- Ba4AlBi8 (Pmm2): r2SCAN+rVV10 density of states at the Fermi level with spin-orbit coupling 0.46 per eV per atom
- Rh1 Sc2 Si3 (Cm, monoclinic): DFT (r2SCAN) scandium 3d occupation number per atom 2.0, mean energy of the filled scandium 3d states measured from the Fermi level -2.23 eV, rhodium 4d occupation number per atom 8.4, mean energy of the filled rhodium 4d states measured from the Fermi level -3.32 eV, silicon 3p occupation number per atom 2.9, mean energy of the filled silicon 3p states measured from the Fermi level -3.96 eV
- CdSn2O2Br2 (C2/m): r2SCAN+rVV10 mh at 13° to [100] 0.70 m₀, hole effective mass at 13° from the normal to the ab plane 1.8 m₀, hole effective mass along b 3.1 m₀
- Zr3Fe (C2/m): DFT (r2SCAN) (remark: metallic, and in good metals electrons carry most of the heat) bulk-to-shear modulus ratio 2.83, longitudinal speed of sound 4.64 km/s, transverse acoustic velocity 2.28 km/s, Debye sound velocity vD 2.56 km/s, Debye temperature 279 K, minimal lattice thermal conductivity (k_min) 0.69 W/mK
- Cr1 Cu2 Rh5 (I4/mmm, tetragonal): DFT (r2SCAN) Cr local moment 2.53 μ_B, Cu local moment -0.05 μ_B
- As1 Cd2 Cs2 P1 (P4mm, tetragonal): r2SCAN+rVV10 main component Vzz of the EFG tensor at Cd -0.86 ×10²¹ V/m², quadrupole asymmetry parameter for cadmium 0.63, main component Vzz of the EFG tensor at As 1.37 ×10²¹ V/m², quadrupole asymmetry parameter for arsenic 0.00, As quadrupolar coupling constant CQ (absolute value) 10.3 MHz, highest NQR transition frequency for As 5.16 MHz
- As1 B3 La4 Rh12 (Im-3m, cubic): DFT (r2SCAN) plasma energy ħω_p 3.00 eV, RMS Fermi velocity 2.85 ×10⁵ m/s, ρ0λ product 20.7 ×10⁻¹⁶ Ω m²
- Co4 In1 La8 (C2/m, monoclinic): DFT (r2SCAN) elastic stiffness constant C11 52.6 GPa, elastic stiffness constant C12 29.4 GPa, elastic stiffness constant C13 24.7 GPa, elastic stiffness constant C22 55.1 GPa, elastic stiffness constant C23 39.3 GPa, elastic stiffness constant C33 59.9 GPa